AgBiSe2 [P3m1]
functional: GW (G₀W₀@PBE)
calculated E_g (direct): 1.624 eV

AlGaInSb3 [P3m1]
functional: r²SCAN
heat of formation: -0.22 eV atom⁻¹

Br7ITaY [P1]
functional: SevenNet-l3i5+D3(BJ) (machine-learned potential)
heat of formation: -1.43 eV atom⁻¹

NbMoSe4 [Cm], -1.5% uniaxial strain along [100]
functional: rev-vdW-DF2
DOS within ~0.2 eV of E_F: 0.615 states/eV per atom
strain-induced change in total energy: 1.019 meV/atom
axial stress under uniaxial loading (tensile positive): -0.936 GPa